When Ga4PN2Sb (space group P-4m2, tetragonal) is calculated with LDA, the wavenumber of the lowest-lying optical phonon at the Brillouin zone centre (negative if imaginary) is 45.46 cm^-1. We ran BEEF-vdW on MgHg3Te4 (space group Amm2) and found that its V/N is 37.4 Å³/atom. When Ta4W (space group R-3m, rhombohedral) is calculated with PBEsol, the density of states N(E) averaged over approximately E_F ± 0.2 eV is 1.038 states/eV per atom. When InSn (space group P4/mmm, tetragonal) (under 4 GPa pressure) is calculated with optB88-vdW (remark: without LO-TO splitting), the maximum zone-center phonon frequency (no LO-TO splitting) is 103 cm^-1.